DFT results

## orthorhombic CuSn4 [#68], (110) slab, film 8.3 angstroms in thickness
PBE+D3 results
remark: doubtful
electronic density of states near the Fermi level (within about 0.2 eV): 0.400 states/eV per atom

## NbCd3, (111)-oriented slab, slab thickness of about 12 Å
DFT (PBEsol) results
electronic density of states near the Fermi level (within about 0.2 eV): 1.050 states/eV per atom

## hexagonal Pt2Si3 [#194], (0001) slab, film 18.2 angstroms in thickness
DFT (r2SCAN) results
electronic density of states near the Fermi level (within about 0.2 eV): 0.283 states/eV per atom

## ZrTiSi4 [P2/c], (001) surface, 6.4 Å film
vdW-DF-C09 results
electronic density of states near the Fermi level (within about 0.2 eV): 0.490 states/eV per atom

## fluorite-type CoSi2, (110) slab, film 7.5 angstroms in thickness
DFT (PBEsol) results
electronic density of states near the Fermi level (within about 0.2 eV): 0.627 states/eV per atom

## Pb3Sn [P63/mmc], (0001) surface, 14.1 Å film
DFT (PBEsol) results
electronic density of states near the Fermi level (within about 0.2 eV): 0.727 states/eV per atom

## tetragonal SrPd2Ge2 [#139], (100) slab, film 6.5 angstroms in thickness
DFT (PBEsol) results
electronic density of states near the Fermi level (within about 0.2 eV): 0.538 states/eV per atom

## tetragonal ordered Zr0.5Ti0.5N [#123]
DFT (PBE) results
electronic density of states near the Fermi level (within about 0.2 eV): 0.426 states/eV per atom
Fermi-surface average of v_F: 7.173 10⁵ m/s

## tetragonal SrAl4 [#139], (100) slab, film 4.4 angstroms in thickness
DFT (PBE) results
electronic density of states near the Fermi level (within about 0.2 eV): 0.587 states/eV per atom

## monoclinic FeTi2S4 [#12]
DFT (PBEsol) results
electronic density of states near the Fermi level (within about 0.2 eV): 0.517 states/eV per atom

## trigonal NbTaC [#156], (11-20) slab, film 7.8 angstroms in thickness
DFT (LDA) results
electronic density of states near the Fermi level (within about 0.2 eV): 0.642 states/eV per atom

## TaSi2, (0001)-oriented slab, slab thickness of about 9 Å
DFT (PBE) results
electronic density of states near the Fermi level (within about 0.2 eV): 0.739 states/eV per atom

## tetragonal CdCu2 [#139]
DFT (PBE) results
electronic density of states near the Fermi level (within about 0.2 eV): 0.293 states/eV per atom
Fermi-surface average of v_F: 11.20 10⁵ m/s

## tetragonal Fe2CoNi [#123], (110) slab, film 8.2 angstroms in thickness
DFT (PBE) results
electronic density of states near the Fermi level (within about 0.2 eV): 0.808 states/eV per atom
spin polarization ratio near the Fermi energy: -63.40 %
largest atomic spin magnetic moment: 2.924 Bohr magnetons

## hcp Ag, (0001) slab, film 21.1 angstroms in thickness
DFT (PBEsol) results
electronic density of states near the Fermi level (within about 0.2 eV): 0.307 states/eV per atom

## In, (001) film, about 11 Å thick, with Sn for the outermost In
DFT (PBEsol) results
electronic density of states near the Fermi level (within about 0.2 eV): 0.494 states/eV per atom